Q: What does r²SCAN+rVV10 give for BaAu2Te2 (I41/amd)?
A: The mean electron mass is 0.32 electron masses.

Task: estimate the r²SCAN+rVV10 result for C12H8CoN4 (C2/c).
Answer: mean electron mass 20.00 electron masses

Task: estimate the r²SCAN+U+rVV10 result for RbCo₂SbBr₈ (R-3).
Answer: mean electron mass 9.70 electron masses

Q: What does r²SCAN+U give for Ag₅CrCl₈ (Cmmm)?
A: The mean electron mass is 37.00 electron masses.

Task: estimate the r²SCAN+U result for Co₃B₇O₁₃I (R3c).
Answer: mean electron mass 29.00 electron masses

Task: estimate the r²SCAN result for Gd₂O₂(CO₃) (Cmcm).
Answer: mean electron mass 3.10 electron masses

Q: What does r²SCAN+rVV10 give for KAuS₃ (C2/c)?
A: The mean electron mass is 0.99 electron masses.

Task: estimate the r²SCAN result for Y₂MgHfO₆ (R3).
Answer: mean electron mass 0.72 electron masses